DFT results

regular C-C bond with added O near the interface of SiO2 on the polar faces of 4H-SiC (model 4), interface 1 (SiO2 on the silicon face, (0001), of 4H-SiC), 1.1 Å into the 4H-SiC / TASK (remark: one site in one model; the passivant doesn't stay bonded at the defect; the defect moves or rebonds away from this site; includes a wider rearrangement of the stack; the same calculation in HSE06 missed its lab check) / transition level above valence band of 4H-SiC (+2/0) 0.54 eV